DFT results

When the (010) surface of SnSi2N4 (P21/m) (4.6 Å film) is calculated with PBEsol+D3(BJ) (remark: doubtful: the gap is so narrow that the bands may be crossed or inverted), the calculated band gap is 0.1 eV. When V substituting for Mo in Na2MoO4 (Fd-3m) (1 in 8) is calculated with r2SCAN, the lattice constant a is 9.053 Å, the mean distance from the doped site to its 4 nearest neighbours is 1.716 Å and the change in volume per atom is -0.459 %. When a 2D slab of ordered Bi2S0.5Se2.5 is calculated with PBE (remark: doubtful), the ionization energy is 5.9 eV. When Si4TiV (F222, no. 22) is calculated with SevenNet-l3i5 (machine-learned potential), the volume is 13 Å³ per atom. When the (110) surface of tetragonal zircon BiVO4 (I41/amd) (10.3 Å film) is calculated with PBEsol, the calculated band gap is 2.5 eV. When In3GaAs2Sb2 (P3m1) is calculated with PBEsol, the calculated band gap is 0.0 eV. When Heusler Co2SnV is calculated with AM05, the magnetic moment is 0.7 μB per atom. When it is measured, the saturation moment per atom is 0.302 μB (L2_1 Heusler). We ran PBE on Fe substituting for Ru in RuCu2Al6 (P-3m1) (1 in 4) and found that its substitution energy is 0.8 eV. We ran MACE-MPA-0 (machine-learned potential) on the (101) facet of bct Sn (I4/mmm, no. 139) (11.0 Å film) (remark: doubtful) and found that its surface energy is 0.3 J/m². When Sn (I41/amd) is measured, the mean surface energy is 0.69 J/m². When Cu substituting for Ni in Co3Ni2Si10 (P-1, no. 2) (1 in 4) is calculated with LDA, the density of states within about 0.4 eV of the Fermi level is 0.185 states/eV per atom. When C substituting for N (next to 3 Al and 1 Ga) in AlGa5N3P3 (P3m1, no. 156) (1 in 9) is calculated with revPBE (remark: doubtful: it includes the strain energy of another functional's geometry), the substitution energy is 1.7 eV. We ran WC on the (0001) facet of trigonal Te (P3121, no. 152) (7.9 Å film) and found that its calculated band gap is 0.0 eV. In the lab, bulk Te (P3121) shows a band gap of 0.32 eV (298 K). We ran vdW-DF on a 2D slab of MoSeTe (Cm, no. 8) (2 layers) (remark: doubtful) and found that its ionization energy is 4.8 eV. We ran optB88-vdW on the (11-20) surface of CdSnSb2 (P3m1) (6.9 Å film) and found that its work function is 4.8 eV. When a slab cut parallel to the (100) plane of GaSn (about 11 Å thick, with Si for the outermost Sn) is calculated with PBE, the density of states within about 0.2 eV of the Fermi level is 0.487 states/eV per atom. When WMoSi4 (Cmmm) is calculated with r2SCAN, the volume is 13 Å³ per atom. We ran RPBE on the (100) facet of SeTi (Pnma, no. 62) (9.6 Å film) (remark: doubtful: it includes the strain energy of another functional's geometry) and found that its surface energy is 0.9 J/m². When a 2D slab of CdI2-type Cl2Mg (1 layer) is calculated with SevenNet-l3i5+D3(BJ) (machine-learned potential), the formation energy is -2.0 eV per atom. When Zn substituting for Tl in BiTe2Tl (R-3m, no. 166) (1 in 7) is calculated with HSE06 (remark: doubtful), the net spin moment of the cell is 1 μB. We ran RPBE on the (010) facet of NbO4Ti (Cmmm, no. 65) (6.8 Å film) (remark: doubtful: it includes the strain energy of another functional's geometry) and found that its surface energy is 0.4 J/m². When Zn substituting for In in AlGaInSb3 (P3m1, no. 156) (under +1% of biaxial strain in the (0001) plane (on the ordered crystal's own axes), 1 in 4) is calculated with AM05 (remark: doubtful: it includes the strain energy of another functional's geometry), the substitution energy is 0.7 eV. When the (001) facet of beta-BMo (7.7 Å film) is calculated with MACE-MPA-0 (machine-learned potential), the surface energy is 3.4 J/m². When the (001) facet of Al2CuMg (Cmcm, no. 63) (3.5 Å film) is calculated with r2SCAN, the density of states within about 0.2 eV of the Fermi level is 0.763 states/eV per atom. We ran PBEsol on the (11-20) facet of α-AgGaO2 (R-3m, no. 166) (6.0 Å film) and found that its calculated smallest direct gap is 0.866 eV. In experiments on bulk AgGaO2 (β, cristobalite structure, Pna21), the band gap is 2.18 eV.